Calculated properties

r²SCAN run on (311)-oriented double perovskite AlSr2SbO6 surface, top layer half a layer of Sb, then SrO3 finished: surface energy = 1.45 J/m2
r²SCAN run on (001)-oriented dimanganese arsenide surface [P4/nmm], top layer Mn, then As finished: surface energy = 0.76 J/m2
r²SCAN run on (001)-oriented CsCN3O6 surface [P21/c], top layer O (out of NO), then N (out of NO), O, NO, O, CsC, O, N, 2 O, N, O, CsC, O, NO, O, NO, NO and O finished: surface energy = 0.15 J/m2
r²SCAN run on (10-12)-oriented RuZrCaO6 surface [P-31c], top layer O, then O and O finished: surface energy = 0.68 J/m2
r²SCAN run on (110)-oriented GaPd2Ca2 surface [C2/c], top layer Ca, then Pd finished: surface energy = 0.94 J/m2
r²SCAN+rVV10 run on MgTe [F-43m], (100) surface, ending in half a plane of Mg over Te finished: surface energy = 0.64 J/m2
r²SCAN run on (100)-oriented Au3Sc surface [Pmmn], top layer Au3Sc, then Au3Sc finished: surface energy = 1.15 J/m2
r²SCAN+rVV10 run on (010)-oriented Ba2GeAs2 surface [P21/c], top layer Ba, then Ba and 2 As finished: surface energy = 0.74 J/m2